Calculated properties

r2SCAN+SOC gives Ag2InZn(100) surface (I4/mmm) (film thickness 6.2 Å) (remark: doubtful) a density of states within about 0.2 eV of the Fermi level of 0.466 states/eV per atom.

DFT-r2SCAN gives the (11-20) surface of LaIrAs2 (R-3m) (6.1 Å film) a density of states within about 0.2 eV of the Fermi level of 0.607 states/eV per atom.

rVV10 predicts that a sheet of NbWS2Te2 (Cm) (1 layer) has a density of states within about 0.2 eV of the Fermi level of 0.671 states/eV per atom.

DFT-r2SCAN gives Mg2TiZr2(110) surface (I4/mmm) (film thickness 8.5 Å) a density of states within about 0.2 eV of the Fermi level of 1.109 states/eV per atom.

DFT-r2SCAN predicts that C6Mo2Ti3W(100) surface (C2/m) (film thickness 9.2 Å) has a density of states within about 0.2 eV of the Fermi level of 0.385 states/eV per atom.

DFT (LDA) gives GaHf5(010) surface (Cmmm) (film thickness 6.5 Å) a density of states within about 0.2 eV of the Fermi level of 1.749 states/eV per atom.

PBEsol+SOC predicts that CoRu3 (P6_3/mmc) has a density of states within about 0.2 eV of the Fermi level of 0.933 states/eV per atom.

DFT-HSE06 gives AgAl6 (R-3m) a density of states within about 0.2 eV of the Fermi level of 0.304 states/eV per atom.

BEEF-vdW gives Mo3W4(001) surface (C2/m) (film thickness 15.6 Å) a density of states within about 0.2 eV of the Fermi level of 0.740 states/eV per atom.

DFT-r2SCAN predicts that Mg3Si2(100) surface (P4_32_12) (film thickness 10.4 Å) has a density of states within about 0.2 eV of the Fermi level of 0.218 states/eV per atom.

DFT-PBEsol predicts that a (110)-oriented film of PdPtTe4 (roughly 12 angstroms thick, using the ordered phase's crystallographic axes) has a density of states within about 0.2 eV of the Fermi level of 0.499 states/eV per atom.

PBEsol+SOC gives Al4Co3Cu (P2/m) a density of states within about 0.2 eV of the Fermi level of 0.550 states/eV per atom.

DFT-r2SCAN predicts that RhSn(11-20) surface (P6_3/mmc) (film thickness 7.8 Å) has a density of states within about 0.2 eV of the Fermi level of 0.355 states/eV per atom.

vdW-DF gives Al3FeMn2 (P4/mmm) a density of states within about 0.2 eV of the Fermi level of 0.673 states/eV per atom, a spin polarisation near the Fermi level of -45.64 % and a largest spin moment on one atom of 1.975 μB.

HSE06+D3(BJ) gives an ultrathin sheet of Ta5Te2 (I4/mmm) (1L) a density of states within about 0.2 eV of the Fermi level of 0.447 states/eV per atom.

DFT-HSE06 predicts that InTa4(100) surface (C2/m) (film thickness 13.5 Å) has a density of states within about 0.2 eV of the Fermi level of 0.819 states/eV per atom.

r2SCAN+SOC gives Ir3Sc2Zn(10-10) surface (P-3m1) (film thickness 11.5 Å) a density of states within about 0.2 eV of the Fermi level of 0.466 states/eV per atom.

DFT-PBEsol predicts that GeNi5(100) surface (C2/m) (film thickness 11.0 Å) has a density of states within about 0.2 eV of the Fermi level of 1.356 states/eV per atom, a spin polarisation near the Fermi level of -42.97 % and a largest spin moment on one atom of 0.325 μB.

OFR2 gives CoFe5Pt4 (Pmmm) a density of states within about 0.2 eV of the Fermi level of 0.767 states/eV per atom, a spin polarisation near the Fermi level of -50.63 % and a largest spin moment on one atom of 2.941 μB.

r2SCAN+D3(BJ)-ATM predicts that the (100) surface of AuCuZn2 (Pmmn) (6.6 Å film) (remark: doubtful) has a density of states within about 0.2 eV of the Fermi level of 0.353 states/eV per atom.

DFT-HSE06 predicts that ordered CoGe0.2Si0.8(110) surface (P4/m) (film thickness 4.5 Å) has a density of states within about 0.2 eV of the Fermi level of 0.424 states/eV per atom.

DFT-r2SCAN predicts that Ti5WZn2(100) surface (I4/mmm) (film thickness 11.3 Å) has a density of states within about 0.2 eV of the Fermi level of 1.346 states/eV per atom.

DFT-PBEsol predicts that AgCu5 (Amm2) has a density of states within about 0.2 eV of the Fermi level of 0.314 states/eV per atom.

rVV10 predicts that PdS4Sn (P2/m) (remark: doubtful: it relaxed to a cell whose proportions differ from the given one's by over 8%) has a density of states within about 0.2 eV of the Fermi level of 0.080 states/eV per atom.